First-principles data

[DFT-LDA] CsNa2P (Fm-3m): effective mass of electrons = 0.30 m0
[LAK] radium vanadium fluoride RaVF6 (R-3m, No. 166): largest single-site spin moment (m_max) = 0.958 Bohr magnetons
[MS2] hafnium manganese iridium germanide HfMnIrGe (F-43m, No. 216): ΔE_f = -0.5 eV/atom
[HSE06 hybrid DFT] ordered Mg0.2Cd0.4Zn0.4O (Cm, No. 8): computed smallest direct gap = 1.940 eV, hole conductivity effective mass (directional harmonic mean) = 0.729 m0
[r2SCAN meta-GGA] lanthanum palladium platinum nitride La4PdPtN4 (Cmmm, No. 65) (remark: doubtful: the gap is so narrow that the bands may be crossed or inverted): computed smallest direct gap = 0.118 eV
[MACE-MPA-0 (machine-learned potential)] Pt2SeO (P4/mmm, No. 123): V/N = 16 Å³/atom
[DFT (PBEsol)] intermetallic Rh2Co (Cm, No. 8), spiral order, spins rotating in 120° steps (remark: doubtful): energy relative to the state initialized with parallel spins = 152.2 meV per Co atom
[WC] intermetallic Ni3Ag6Sn2Bi (P3m1, No. 156), at the lattice parameters of Ni3Cu6Sn2Bi: computed bandgap = 0.0 eV
[r2SCAN+SOC] indium telluride In7Te (Fm-3m, No. 225), ε = +1.5% along [110], all other strain components zero: computed bandgap = 0.0 eV
[HSE06 hybrid DFT] radium molybdenum fluoride RaMoF6 (R-3m, No. 166), biaxially strained by +2% in the (11-20) plane, cell otherwise fixed: largest single-site spin moment (m_max) = 1.727 Bohr magnetons
[rigid-ion Morse (force field)] α-cristobalite SiO2: B_0 = 17 GPa [measured: bulk modulus = 11.5 GPa (α-cristobalite (cristobalite I))]
[DFT (PBEsol)] PtPd2NiGe4 (Pm), +3% uniaxial strain along [001]: V/N = 15 Å³/atom
[r2SCAN+rVV10] VSb3S8 (R-3m, No. 166): density of electronic states g(E) within roughly 0.4 eV on either side of the Fermi level = 0.260 states/eV per atom, electron spin polarization in an energy window around E_F = 4.33 %, largest single-site spin moment (m_max) = 1.803 Bohr magnetons
[HSE06 hybrid DFT] intermetallic FePb4 (P4/mcc, No. 124), at the lattice parameters of FeSn4: computed bandgap = 0.0 eV
[HSE06 hybrid DFT] barium copper gold antimonide Ba4CuAuSb2 (P4/mmm, No. 123): density = 6.201 g/cc, avg. NN distance r_NN = 3.577 Å, lattice parameter a = 5.840 Å, cell length c = 8.269 Å, mean bond length between the Sb site and its 8 nearest neighbours = 3.578 Å
[DFT (PBEsol)] yttrium lutetium tantalum oxide YLu2TaO7 (Cmcm, No. 63), (001)-plane biaxial strain: +1.5%: computed smallest direct gap = 3.137 eV